PET-OMAD-S+D3(BJ) (machine-learned potential) run on CdSb (cadmium antimonide) (Pbca), (010) surface plane, 8.2 Å film finished: surface energy γ = 0.7 J/m2
BLYP run on HfMoN₂ (hafnium molybdenum nitride) (P6̄m2), (112̄0) surface plane, 6.0 Å film (remark: doubtful: it includes the strain energy of another functional's geometry) finished: surface energy γ = 1.1 J/m2
GGA-PBE run on CaSeO₃(110) surface (Pnma), 5.2 Å film finished: surface energy γ = 0.3 J/m2
SevenNet-l3i5 (machine-learned potential) run on monoclinic HfO₂(001) surface (P2₁/c), 5.2 Å film (remark: doubtful: the cells may differ in a second way, such as a distortion that only some of them made, so their differences needn't come from the stated change) finished: surface energy γ = 1.1 J/m2